Simulation summary

amorphous gallium-zinc oxide (5:1 Ga:Zn), Ga atom (neighbours O at 1.85, 1.88, 1.90 and 2.28 Å; nearest metal Ga at 2.91 Å; 4.4 Å from the defect) with the most spin in its sphere at an O vacancy holding one H (charge 0; as H on metal; the missing O was bonded to 3 Ga; nearest metals Ga at 1.8 Å, Ga at 1.9 Å, Ga at 2.3 Å, Ga at 2.9 Å and Ga at 3.3 Å) | LAK on r2SCAN geometries (remark: not checked against measurements; a learned potential made the glass; the isotropic part lacks core polarization; this form is never the stable one in HSE06) | isotropic hyperfine coupling a$_{iso}$ of gallium-69: 1669 MHz | ⁶⁹Ga principal hyperfine coupling (smallest in magnitude): 1601 MHz | ⁶⁹Ga hyperfine coupling A$_{yy}$ (intermediate-magnitude principal value): 1602 MHz | principal ⁶⁹Ga HFCC (largest in magnitude): 1802 MHz